First-principles data

With DFT-PBEsol, we obtain for MgAg2La (Fm-3m) (remark: doubtful: the cell and its end members may not have kept one structure) an alloy formation enthalpy from the Fm-3m parent compounds Mg3La and Ag3La of -120.3 meV per atom.